Calculated properties

Formula	Symmetry	Case	Functional	Remark	Result
bare (111) face of platinum	-	reaction Hf(NMe2)4 → C8H23HfN4* + H* (by C-H scission; Hf(NMe2)4 = tetrakis(dimethylamido)hafnium) at a full inhibitor layer of bis(dimethylamino)dimethylsilane (bound by SiMe2(NMe2)2 → SiC6H17N2* + ½ H2; 1.2 per nm²), less one molecule per cell,, 1.67 nm² cell	r2SCAN+rVV10	-	qB(reacting C, TS) from Bader charge analysis 0.24 e; qB(reacting H, TS) from Bader charge analysis 0.07 e
amorphous phase of In-Ga-Zn-O with 3:1:2 cation stoichiometry	-	In atom (bonded to 5 O at 2.07 to 2.23 Å) (the lower in coupling of 2 such), defect-free, quenched sample 2	HSE06 on r2SCAN geometries	such values missed their lab check, which had only other elements; a learned potential made the glass	¹¹⁵In NQCC (C_Q) -261 MHz
hexagonal TaN (tantalum nitride)	P-6m2, No. 187	vacancy-mediated migration of cobalt, on Ta's site, paired with a vacancy of Ta	DFT-r2SCAN	-	Bader atomic charge of cobalt in the transition-state configuration 0.52 e; local magnetic moment on Co in the transition state 1.41 μ_B; defect relaxation volume in the saddle-point configuration -3.6 Å^3; nearest cobalt-nitrogen distance at the transition state 2.19 Å; nearest cobalt-tantalum distance at the transition state 2.66 Å
the gas-phase reaction Mo(PF3)3 → Mo(PF3)2 + PF3	-	-	r2SCAN-D4//PBE0-D3(BJ)	this method missed its lab check; a ground state's spin is unsure	bond dissociation enthalpy (BDE) at 298 K 268.1 kJ/mol